Density, by material and method

LaAl (Cmcm): lab: 5.145 g/cm³ (X-ray density) | calculated: DFT-r2SCAN 5.18 g/cm³; r²SCAN+rVV10 5.25 g/cm³; DFT-PBE 5.19 g/cm³
cubic LaH3: lab: 5.26 g/cm³ | calculated: r²SCAN+rVV10 5.5 g/cm³; DFT-HSE06 5.5 g/cm³; DFT-PBE 5.46 g/cm³; DFT-r2SCAN 5.45 g/cm³; DFT-PBEsol 5.664 g/cm³
K2O (Fm-3m): lab: 2.33 g/cm³ (fluorite, X-ray); 2.32 g/cm³ (CaF2 type); 2.3 g/cm³ (298 K) | calculated: DFT (LDA) 2.626 g/cm³; HSE06+D3 2.58 g/cm³
Yb2CdSe4 (Fd-3m): lab: 6.6 g/cm³ (spinel); 6.71 g/cm³ (spinel, X-ray density) | calculated: r²SCAN+rVV10 6.64 g/cm³